| formula | symmetry | case | functional | remark | result |
|---|---|---|---|---|---|
| hexagonal Mo2CSi | P-6m2 | vanadium atom occupying a Mo lattice site, on 1 of 18 sublattice sites | r2SCAN | - | density of states within about 0.4 eV of the Fermi level 0.507 states/eV per atom |
| tetragonal PdPt3Au2Zn2 intermetallic | I4mm | - | SG4 | doubtful: it includes the strain energy of another functional's geometry | energy of mixing from Pd2AuZn and Pt2AuZn in the P4/mmm structure -0.337 meV/atom |
| orthorhombic tantalum tungsten boride TaW2B4 | Immm | - | r2SCAN | - | density of states within about 0.2 eV of the Fermi level 0.290 states/eV per atom |
| tetragonal Al2PSb | I-42d | Sn atom occupying a Sb lattice site, on 1 of 16 sublattice sites | rev-vdW-DF2 | doubtful: it includes the strain energy of another functional's geometry | substitution energy 1.42 eV |
| tetragonal W8Mo intermetallic | I4/mmm | - | SCAN+rVV10 | doubtful: it includes the strain energy of another functional's geometry | formation energy 0.00 eV/atom |
| tetragonal Mg5LaY2 intermetallic | I4/mmm | neutral interstitial B, simulation box of 40 atoms | optB88-vdW | - | density of states within about 0.4 eV of the Fermi level 0.681 states/eV per atom |
| Mg3RuRh2Sn3 | P-62m | (10-10) surface, 13.0 Å film | rMS-RPBEl | - | calculated band gap 0.00 eV |
| Li2TeS3 | P21/c | (001) surface, 7.7 Å film | HSE06 | - | ionization potential 6.07 eV |
| baddeleyite-type titanium(IV) oxide | P2_1/c | Y atom occupying a Ti lattice site, on 1 of 8 sublattice sites | HSE06 | - | calculated gap between filled and empty levels 0.000 eV |
| orthorhombic palladium selenide Pd3Se(100) | Cmcm | 3.8 Å thick | PBEsol | - | surface energy 1.56 J/m2 |
| PbCdSn2Se4 | P-1 | - | LDA | - | calculated widest gap near the Fermi level 0.432 eV; calculated gap between filled and empty levels 0.432 eV |
| Ag2GeTe3 | Cmc21 | (110) surface, 13.2 Å film | HISS | - | calculated smallest direct gap 1.470 eV |
| hexagonal La2Pd3Zn6 intermetallic | P-62m | (10-10) face, 13.2 Å thick | PBEsol | doubtful | density of states within about 0.2 eV of the Fermi level 0.493 states/eV per atom |
| orthorhombic Na4Ag2SbBi | Amm2 | - | SevenNet-l3i5 (machine-learned potential) | - | volume 27.6 Å³/atom |
| Mg2YSi2 | P4/mmm | neutral Y vacancy, 30-atom cell | HSEsol | - | density of states within about 0.4 eV of the Fermi level 0.243 states/eV per atom |
| hexagonal Y2NbIr3 intermetallic | P6_3/mmc | - | TM | - | density of states within about 0.4 eV of the Fermi level 0.683 states/eV per atom |
| Hf2Ni2AlSb | I-42d | - | HISS+SOC | - | calculated band gap 0.53 eV |
| rhombohedral tantalum tungsten molybdenum oxide Ta2WMoO11 | R3m | freestanding sheet, layer count 1 | r2SCAN+rVV10 | doubtful | hole mass (harmonic mean over directions) 1.682 m_e |
| tetragonal platinum germanide Pt8Ge(100) | I4/mmm | 8.3 Å thick | SCAN+rVV10 | doubtful: it includes the strain energy of another functional's geometry | surface energy 1.89 J/m2 |
| CaFePN | P4/nmm | - | PBEsol | - | density of states within about 0.2 eV of the Fermi level 0.335 states/eV per atom; shear modulus (Hill average) 83.12 GPa; Young's modulus (Hill average) 209.3 GPa; elastic constant C11 221.8 GPa; elastic constant C12 106.0 GPa; elastic constant C13 91.04 GPa |
| tetragonal magnesium silver indium selenide Mg2AgInSe4 | I-42m | Au atom occupying a Mg lattice site, Au doping level: 10% | PBEsol+D3 | doubtful: the moment doesn't fit the electron count, so bands are partly filled on this k-mesh | net spin moment of the cell 0.892 μB; largest spin moment on one atom 0.185 μB |
| triclinic lanthanum cobalt nickel oxide La4Co3NiO10 | P-1 | - | HSE06 | - | volume 12.9 Å³/atom |
| Cs3RbK2Sb2 | P3m1 | (11-20) surface, 12.3 Å film | PBEsol | - | surface energy 0.22 J/m2 |
| tetragonal magnesium cadmium mercury selenide Mg2CdHgSe4 | I-42m | Bi atom occupying a Hg lattice site, on 1 of 4 sublattice sites | SevenNet-l3i5 (machine-learned potential) | - | substitution energy 0.33 eV |